Simulation summary

We ran HSE06 on Be at the Si position (Be_Si) in CrB-type scandium monosilicide (3.12% Be doping) and found that its density of states within about 0.4 eV of the Fermi level is 0.397 states/eV per atom. When Au at the Rh position (Au_Rh) in RhNbAs2 (#62) (on 1 of 8 sublattice sites) is calculated with r2SCAN, the density of states within about 0.4 eV of the Fermi level is 0.376 states/eV per atom. When MoTaS4 (#1) is calculated with optB88-vdW, the density of states within about 0.4 eV of the Fermi level is 0.473 states/eV per atom. We ran WC on a neutral C vacancy (V_C) (site 1 of 5) in TiSi3TaC5 (#156) (calculated in a cell of 40 atoms) and found that its density of states within about 0.4 eV of the Fermi level is 0.202 states/eV per atom.